Crystal  Space group  Case  Method  Result
Na₃AsS₄ (sodium tetrathioarsenate)  #114  (001)-oriented surface, film thickness 14.4 Å  DFT (PBE)  avg. NN distance rNN 2.457 Å; separation of the film's two opposite outermost atomic planes 13.50 Å; shortest interatomic contact 2.192 Å
Al₃NiRu₂  #65  Au-for-Ru substitution, 25% Au-doped, under +0.75% (001) epitaxial strain  DFT (PBEsol)  unit-cell parameter a 4.130 Å; cell parameter along the b axis 12.43 Å; c-axis lattice parameter 3.046 Å; average of the 14 shortest interatomic distances from the doping site 2.762 Å; relative change in volume per atom 1.421 %